Computed values

ωB97M-V//r2SCAN+rVV10 gives the reaction O-H* + MoOCl4 → O-MoOCl3* + HCl on amorphous HfO₂ film surface with an areal OH density of 6.7/nm² (1.19 nm² surface unit cell) (remark: not checked against measurements; one patch of a glass that a learned potential made) a ΔE_rxn (separated reactants → separated products) of -1.73 eV.

optB88-vdW//r2SCAN+rVV10 predicts that the reaction Ru(tmm)(CO)3 → Ru(tmm)(CO)2* + CO* (Ru(tmm)(CO)3 = tricarbonyl(trimethylenemethane)ruthenium) at a full inhibitor layer of octylphosphonic acid (bound by OctPO3H2 → PC8H18O3* + ½ H2; 5.0 per nm²) on bare TiN(100) (1.78 nm² cell) (remark: not checked against measurements; from a constrained structure, not a true saddle) has an ETS relative to the separated reactants of 4.94 eV, a surface reaction barrier starting from the adsorbed state of 5.48 eV and a ΔE‡ shift of the TS level by the inhibitor (inhibited − uninhibited, best site on each) of 5.52 eV.

transition-state theory on rev-vdW-DF2//r2SCAN+rVV10 gives the reaction Ru(tmm)(CO)3 → Ru(tmm)(CO)2* + CO (Ru(tmm)(CO)3 = tricarbonyl(trimethylenemethane)ruthenium) at a full inhibitor layer of (dimethylamino)trimethylsilane (bound by SiMe3(NMe2) + H* → SiC3H9* + C2H7N; 2.7 per nm²) on amorphous MoO3 with 4.1 OH per nm² (a model of molybdenum's native oxide) (1.46 nm² cell, gas at 10 Pa) (remark: not checked against measurements; one patch of a glass that a learned potential made; with estimated vibrations) a log10(k/s⁻¹) from the adsorbed state at 250 °C of -5.7, a lg(k_rev/s⁻¹), T = 250 °C of 9.7 and a log10 of the reaction probability per surface collision at 250 °C of -20.3.

transition-state theory on optB88-vdW//r2SCAN+rVV10 predicts that the reaction Si(OH)(OtBu)3 → Si(OH)(OtBu)2* + OtBu* (Si(OH)(OtBu)3 = tris(tert-butoxy)(hydroxy)silane) at a full inhibitor layer of aniline (bound by aniline → C6H6N* + ½ H2; 2.7 per nm²) on bare W(110) (1.48 nm² cell, gas at 10 Pa) (remark: not checked against measurements; from a constrained structure, not a true saddle; with estimated vibrations) has a log10(k/s⁻¹) from the adsorbed state at 250 °C of -45.2.

transition-state theory on HSE06-D3(BJ)//r2SCAN+rVV10 gives the reaction MoCl5 → MoCl4(Cl)* + Cl* (in which the surface's Si-Cl bond parts, with what it took from the surface in brackets) on β-Si₃N₄(0001) covered with Cl (6.0 nm⁻²) and NH (6.0 nm⁻²) (lateral cell area 1.50 nm², under 10 Pa of gas) (remark: r2SCAN+rVV10 missed its lab check on sticking probabilities) a log10(net TOF / s⁻¹) at 150 °C, without competing reactions of -17.6, a log10(net TOF / s⁻¹) at 250 °C, without competing reactions of -14.5, a log10(net TOF / s⁻¹) at 350 °C, without competing reactions of -12.3 and a log10(net TOF / s⁻¹) at 450 °C, without competing reactions of -10.7.

transition-state theory on r2SCAN+rVV10 gives the reaction MoCl5 → MoCl4* + Cl* at a full inhibitor layer of aniline (bound by aniline + OH* → C6H6N* + H2O; 3.8 per nm²), less one molecule per cell, on disordered RuO₂ on Ru(0001) with an OH density of 3.8 nm⁻² (ruthenium native-oxide model) (lateral cell area 1.57 nm², under 10 Pa of gas) (remark: not checked against measurements; from a constrained structure, not a true saddle; its electronic state is in doubt; one patch of a glass that a learned potential made; the product can fall back, so it assumes a further step that takes 1 s; with estimated vibrations) a log10(net TOF / s⁻¹) at 250 °C, without competing reactions of 4.1, a log10(net TOF / s⁻¹) at 400 °C, without competing reactions of 4.1 and a log10(net TOF / s⁻¹) at 550 °C, without competing reactions of 2.2.

transition-state theory on r2SCAN+rVV10 (no better than guessing on published processes) predicts that the initial uptake of dicarbonyl(cyclopentadienyl)(ethyl)ruthenium with no inhibitor on clean Co(0001) compared with amorphous SiO₂ with an OH density of 4.1 nm⁻² (under 10 Pa of precursor) (remark: this method missed its lab check on sticking probabilities; first steps on ideal surfaces, not a film's selectivity; one patch of a glass that a learned potential made; the slab has a lower form; this approach missed its lab check on selectivity; uptake on Co(0001) may be too high; uptake on SiO2 is rough) has a log10(R_Co(0001)/R_SiO₂) for uptake at 150 °C of 6.3, a log10(R_Co(0001)/R_SiO₂) for uptake at 250 °C of 6.1 and a log10(R_Co(0001)/R_SiO₂) for uptake at 350 °C of 5.9.

transition-state theory on rev-vdW-DF2//r2SCAN+rVV10 predicts that RuO4 adsorbed on Ge(100)-(2×1) with two H per dimer, one on each dimer atom (lateral cell area 1.28 nm², under 10 Pa of gas) (remark: not checked against measurements; an electron probably moves on adsorption) has a log10 of the equilibrium fractional coverage of the molecular (non-dissociated) precursor state at 250 °C, ignoring its reactions of -7.1.

transition-state theory on optB88-vdW//r2SCAN+rVV10 predicts that the reaction C4H10O3P* + H2O → BuPO3H2 + OH* at a full inhibitor layer of butylphosphonic acid (bound by BuPO3H2 + H* → PC4H10O3* + H2; 5.1 per nm²) on Si(100)-(2×1), with one H on each dimer atom (1.18 nm² cell, gas at 10 Pa) (remark: r2SCAN+rVV10 missed its lab check on layers' densities and losses) has an Arrhenius activation energy of the surface reaction starting from the adsorbed state at 250 °C of 0.92 eV, a log10(k/s⁻¹) from the adsorbed state at 250 °C of 3.1, a lg(k_rev/s⁻¹), T = 250 °C of 0.4, an Arrhenius activation energy for desorption of the gaseous product at 250 °C of 1.39 eV, a log10 k in s⁻¹ for the product desorption step at 250 °C of 7.4 and a log10 of the reaction probability per surface collision at 250 °C of -9.9.

r2SCAN+rVV10 predicts that the reaction Si-H* + Hf(OtBu)4 → Si-OtBu* + HfH(OtBu)3 (Hf(OtBu)4 = tetrakis(tert-butoxo)hafnium) on H-passivated 4H-SiC(0001) with one H atom per top-layer Si (1.56 nm² surface unit cell) (remark: this method missed its lab check on barriers; a lower path may exist; on the hexagonally stacked one of this polytype's two terraces) has a surface reaction barrier starting from the adsorbed state of 2.96 eV and an ETS relative to the separated reactants of 2.28 eV.

transition-state theory on ωB97M-V//r2SCAN+rVV10 predicts that the reaction O-H* + AlMe2(OiPr) → O-AlMe2* + iPrOH (AlMe2(OiPr) = isopropoxodimethylaluminium) at a full inhibitor layer of aniline (bound by aniline + OH* → C6H6N* + H2O; 4.5 per nm²), less one molecule per cell, on amorphous Al₂O₃ film surface with an areal OH density of 7.2/nm² (lateral cell area 1.11 nm², under 10 Pa of gas) (remark: not checked against measurements; from a constrained structure, not a true saddle; one patch of a glass that a learned potential made; the slab has a lower form; the top may be a constrained point on the way into the layer; with estimated vibrations) has a log10(net TOF / s⁻¹) at 150 °C, without competing reactions of -5.7, a log10(net TOF / s⁻¹) at 250 °C, without competing reactions of -5.7 and a log10(net TOF / s⁻¹) at 350 °C, without competing reactions of -5.8.

transition-state theory on optB88-vdW//r2SCAN+rVV10 predicts that the reaction Ru(EtCp)2 → Ru(EtCp)* + EtCp* (Ru(EtCp)2 = bis(ethylcyclopentadienyl)ruthenium) at a full inhibitor layer of aniline (bound by aniline → C6H6N* + H*; 2.7 per nm²), less one molecule per cell, on bare NiSi(010) slab cut from the Pnma cell with b as its shortest edge (lateral cell area 1.13 nm², under 10 Pa of gas) (remark: not checked against measurements; crowded by its periodic images; from a constrained structure, not a true saddle; the slab has a lower form; with estimated vibrations) has an Arrhenius activation energy of the surface reaction starting from the adsorbed state at 250 °C of 1.42 eV and a log10(k/s⁻¹) from the adsorbed state at 250 °C of -0.6.

transition-state theory on optB88-vdW//r2SCAN+rVV10 predicts that the reaction C8H20NSi* + H2 → SiMe2(nBu)(NMe2) + H* at a full inhibitor layer of butyl(dimethylamino)dimethylsilane (bound by SiMe2(nBu)(NMe2) → SiC8H20N* + ½ H2; 2.0 per nm²) on bare (110) face of molybdenum (lateral cell area 1.54 nm², under 10 Pa of gas) (remark: r2SCAN+rVV10 missed its lab check on layers' densities and losses; a barrierless path may exist; a higher saddle may lie on the way; the loss may only thin the layer) has a log10(net TOF / s⁻¹) at 150 °C, without competing reactions of -3.7, a log10(net TOF / s⁻¹) at 250 °C, without competing reactions of 0.0, a log10(net TOF / s⁻¹) at 350 °C, without competing reactions of 1.7 and a log10(net TOF / s⁻¹) at 450 °C, without competing reactions of 1.9.

transition-state theory on r2SCAN+rVV10 predicts that bis(ethylcyclopentadienyl)ruthenium adsorbed on a full inhibitor layer of butanethiol (bound by BuSH + OH* → C4H9S* + H2O; 5.5 per nm²) on hydroxylated wurtzite ZnO(0001), with 5.6 bridging OH per nm² (1.44 nm² cell, gas at 10 Pa) (remark: not checked against measurements; the polar slab has an unscreened field; with estimated vibrations) has a log10 of the equilibrium fractional coverage of the molecular (non-dissociated) precursor state at 250 °C, ignoring its reactions of -10.5.

transition-state theory on rev-vdW-DF2//r2SCAN+rVV10 gives the reaction MoF6 → MoF4* + F* + F* (in which further bonds part too) on bare W-terminated WC(0001) (lateral cell area 0.88 nm², under 10 Pa of gas) (remark: this method missed its lab check on sticking probabilities; a higher saddle may lie on the way; an upper limit; no saddle was found; other bonds change too) a log10(net TOF / s⁻¹) at 150 °C, without competing reactions of 4.2, a log10(net TOF / s⁻¹) at 250 °C, without competing reactions of 4.2, a log10(net TOF / s⁻¹) at 350 °C, without competing reactions of 4.2 and a log10(net TOF / s⁻¹) at 450 °C, without competing reactions of 4.1.

transition-state theory on optB88-vdW//r2SCAN+rVV10 predicts that (cyclopentadienyl)tris(dimethylamido)hafnium adsorbed on wurtzite CoO(0001) with 5.7 bridging OH per nm² (a model of cobalt's native oxide) (1.40 nm² cell, gas at 10 Pa) (remark: not checked against measurements; includes a rearrangement of the surface; this method nearly closes the oxide's gap) has a log10 of the equilibrium fractional coverage of the molecular (non-dissociated) precursor state at 250 °C, ignoring its reactions of -4.7.

rev-vdW-DF2//r2SCAN+rVV10 predicts that the reaction [C6H5O]* + HfCl4 → Cl* + [C6H5O]HfCl3 at a full inhibitor layer of phenol (bound by phenol + OH* → C6H5O* + H2O; 4.1 per nm²) on amorphous SiO2 with 4.1 OH per nm² (1.45 nm² cell) (remark: not checked against measurements; one patch of a glass that a learned potential made; the slab has a lower form) has an ETS relative to the separated reactants of 2.02 eV, a surface reaction barrier starting from the adsorbed state of 2.48 eV, an energy change of reaction from isolated reactants to adsorbed products of 0.15 eV and a ΔE_rxn (separated reactants → separated products) of 0.65 eV.

transition-state theory on optB88-vdW//r2SCAN+rVV10 gives (cyclopentadienyl)trimethoxohafnium adsorbed on a full inhibitor layer of butanethiol (bound by BuSH → C4H9S* + ½ H2; 6.1 per nm²), less one molecule per cell, on bare (111) face of copper (1.48 nm² surface unit cell) (remark: not checked against measurements; with estimated vibrations) an Arrhenius E_des for intact molecular desorption at 250 °C of 0.94 eV, a log10 of the rate coefficient for molecular desorption in s⁻¹ at 150 °C of 7.1, a log10 of the rate coefficient for molecular desorption in s⁻¹ at 250 °C of 9.3 and a log10 of the rate coefficient for molecular desorption in s⁻¹ at 350 °C of 10.7.

transition-state theory on rev-vdW-DF2//r2SCAN+rVV10 gives the reaction RuO4 → RuO3* + O* at a full inhibitor layer of diethyl sulfide (bound by Et2S → C2H5S* + C2H5*; 2.5 per nm²), less one molecule per cell, on bare (0001) face of ruthenium (lateral cell area 1.57 nm², under 10 Pa of gas) (remark: not checked against measurements; a structure isn't fully relaxed; from a constrained structure, not a true saddle; the inhibitors move aside, over an unknown barrier; the product can fall back, so it assumes a further step that takes 1 s; with estimated vibrations) a log10(net TOF / s⁻¹) at 150 °C, without competing reactions of 1.6, a log10(net TOF / s⁻¹) at 250 °C, without competing reactions of 1.4 and a log10(net TOF / s⁻¹) at 350 °C, without competing reactions of 1.3.

r2SCAN+rVV10 gives the reaction [C4H10O3P]* + Ru(tmm)(CO)3 → [C4H10O3P]Ru(tmm)(CO)2* + CO (Ru(tmm)(CO)3 = tricarbonyl(trimethylenemethane)ruthenium) at a full inhibitor layer of butylphosphonic acid (bound by BuPO3H2 → PC4H10O3* + ½ H2; 4.8 per nm²) on bare (111) face of platinum (1.67 nm² surface unit cell) (remark: not checked against measurements) an energy change of reaction from isolated reactants to adsorbed products of 1.10 eV and a ΔE_rxn (separated reactants → separated products) of 1.11 eV.

r2SCAN+rVV10 predicts that the reaction CoCp(CO)2 → Co(CO)2* + C5H5* (CoCp(CO)2 = dicarbonyl(cyclopentadienyl)cobalt) at a full inhibitor layer of aniline (bound by aniline → C6H6N* + ½ H2; 2.0 per nm²), less one molecule per cell, on bare Co(0001) (1.47 nm² cell) (remark: not checked against measurements; from a constrained structure, not a true saddle; other bonds change too) has an ETS relative to the separated reactants of -1.48 eV, a surface reaction barrier starting from the adsorbed state of 1.25 eV and a ΔE‡ shift of the TS level by the inhibitor (inhibited − uninhibited, best site on each) of 1.21 eV.

transition-state theory on r2SCAN+rVV10 gives the reaction Ru(tmm)(CO)3 → Ru(tmm)(CO)2* + CO (Ru(tmm)(CO)3 = tricarbonyl(trimethylenemethane)ruthenium) at a full inhibitor layer of (dimethylamino)trimethylsilane (bound by SiMe3(NMe2) + H* → SiC3H9* + C2H7N; 3.3 per nm²) on OH/H-terminated Si₀.₅Ge₀.₅(100) (Si-OH and Ge-H on every dimer, alternating from side to side along the row) (lateral cell area 1.22 nm², under 10 Pa of gas) (remark: not checked against measurements; from a constrained structure, not a true saddle; one random arrangement of the alloy; the final products' energy is unknown; with estimated vibrations) a log10(net TOF / s⁻¹) at 150 °C, without competing reactions of -70.7, a log10(net TOF / s⁻¹) at 250 °C, without competing reactions of -57.5 and a log10(net TOF / s⁻¹) at 350 °C, without competing reactions of -48.5.

transition-state theory on r2SCAN+rVV10 predicts that the reaction Hf(NMe2)4 → C8H23HfN4* + H* (by C-H scission; Hf(NMe2)4 = tetrakis(dimethylamido)hafnium) at a full inhibitor layer of aniline (bound by aniline → C6H6N* + H*; 3.6 per nm²) on clean CoSi₂(111) surface with Si-Co-Si trilayer termination (lateral cell area 1.10 nm², under 10 Pa of gas) (remark: not checked against measurements; from a constrained structure, not a true saddle; with estimated vibrations) has a log10 of the prefactor of the reaction from the adsorbed state in s⁻¹ at 250 °C of 6.5 and a log10(k/s⁻¹) from the adsorbed state at 250 °C of -29.5.